crystal & symmetry & system & functional & remark & result \\
\hline
GaInMn$_6$C$_2$ & Fm-3m & -2% uniaxial strain along [001] & r2SCAN & without LO-TO splitting & top zone-centre optical mode 684 cm⁻¹ \\
Ga$_2$InSb$_2$P & Cmc2$_1$ & - & PET-OMAD-S (machine-learned potential) & - & aggregate compressional wave velocity V$_P$ 4.058 km/s; polycrystalline transverse sound velocity 2.241 km/s; Debye temperature from elastic constants 247.4 K \\
Ta$_2$SrS$_5$O & Cm & - & r2SCAN & - & average volume per atom 22.4 Å³/atom \\
CsMg$_{4}$PAs$_{2}$ & P4/mmm, No. 123 & at 3 GPa & vdW-DF3-opt1 & - & wavenumber of the lowest-lying optical phonon at the Brillouin zone centre (negative if imaginary) 65.33 cm⁻¹ \\